First-principles data

We ran mBEEF on BaYSe2Cl in No. 123 and found that its mean atomic volume is 32.0 A^3/atom. When PdPt3Si4 in No. 2 is calculated with PBEsol, the mean atomic volume is 14.8 A^3/atom.